Computed values

crystal  symmetry  case  method  remark  result
BaSrAg4Pd2  C2/m  2 + 2 superlattice  r²SCAN  -  density ρ 7.763 g/cm^3; average nearest-neighbor distance 2.840 Å; unit-cell parameter a 10.61 Å; cell length b 4.581 Å; cell parameter along the c axis 15.31 Å; conventional unit-cell parameter β 91.44 degrees
MoWFe6  C2/m  2 + 2 superlattice  PET-OMat-S (machine-learned potential)  -  volume per atom 12.4 Å³/atom
PtAuAg2  R3m  -  r²SCAN  -  unit-cell parameter a 2.836 Å; cell parameter along the c axis 28.72 Å; density ρ 15.13 g/cm^3; average nearest-neighbor distance 2.836 Å; mean Pt–neighbor distance (12 nearest neighbors) 2.860 Å
Eu2Li2Te2HF  P21/m  2 + 2 superlattice  GGA-PBEsol  -  ΔE_f -1.66 eV per atom
CsKRuI6  F-43m  1 + 1 superlattice  GGA-PBEsol  -  ΔE_f -0.88 eV per atom
Ta2Te2Se3S3  Pm  1 + 1 superlattice  GGA-PBEsol  -  volume per atom 22.8 Å³/atom
Ni2TeS6  P-31m  -  GGA-PBEsol  -  θ_D from elastic constants 314.1 K
AgIn3SbAsSe2  Pmm2  1 + 1 superlattice  PET-OMAD-S (machine-learned potential)  -  Hill-averaged shear modulus G_H 17.01 GPa; Hill-averaged Young's modulus 45.72 GPa; highest zone-center phonon frequency of the computed cell 208.1 cm^-1; Poisson's ratio (Hill) 0.344; v_L (polycrystal) 3.538 km s⁻¹; polycrystalline transverse sound velocity 1.725 km s⁻¹
SrPd2Al  Pmmn  -  r²SCAN  -  volume per atom 22.2 Å³/atom
HfFeIrAl  F-43m  -  v2-sregTM  doubtful  electron band mass 0.37 m_e
SrMg2P2  I4/mmm  -  PET-MAD-S 1.6 (machine-learned potential)  -  volume per atom 22.6 Å³/atom
Nb5V5Cr2  Pmmm  1 + 1 superlattice  optB86b-vdW  -  DOS near E_F (about ±0.4 eV) 1.313 states/eV per atom
TaNbB4  P6/mmm  1 + 1 superlattice  r²SCAN  -  elastic stiffness coefficient c44 223.8 GPa; Poisson's ratio (Hill) 0.220; v_L (polycrystal) 7.834 km s⁻¹; polycrystalline transverse sound velocity 4.696 km s⁻¹; θ_D from elastic constants 738.9 K
TiNb  P-3m1  2 + 2 superlattice  r2SCAN+rVV10  -  DOS near E_F (about ±0.4 eV) 1.271 states/eV per atom
La2AgAuO4  P-1  1 + 1 superlattice  GGA-PBEsol  doubtful  harmonic mean of the directional hole effective masses 0.751 m_e
Cd3Zn3S2Te4  Pm  -  r²SCAN  -  ΔE_f -0.60 eV per atom